Rb2KYBr6 (space group P21/c)
functional: hybrid DFT (HSE06)
theoretical direct gap Eg^dir: 5.86 eV

Ta3Cs2I6Cl3 (space group C2/m, No. 12)
functional: rev-vdW-DF2
theoretical E_gap: 1.26 eV

YNaSe2 (space group C2/m, No. 12)
functional: DFT (r2SCAN)
reaction energy for loss of selenium as a solid: 3.97 eV/atom
mass fraction released as Se in the first step: 29.3 %

K35F39 (space group P-1, No. 2)
functional: r²SCAN+rVV10
density ρ: 2.46 g/cc
energy relative to competing phases: 28 meV atom⁻¹
cohesive energy: 3.70 eV/atom

HfLa3Ge2As3 (space group P63/mcm, No. 193)
functional: DFT (r2SCAN)
magnetic moment per atom: 0.00 μ_B/atom

IrLi4O5 (space group P-1, No. 2)
functional: DFT (r2SCAN)
magnetic moment per atom: 0.00 μ_B/atom

La3Al (space group Pm-3m), (111) surface
functional: DFT (r2SCAN)
electron work function: 3.02 eV

Fe4ZrHf (space group F-43m, No. 216)
functional: DFT (r2SCAN)
density ρ: 9.29 g/cc
cohesive energy: 5.34 eV/atom
DOS at EF: 0.548 per eV per atom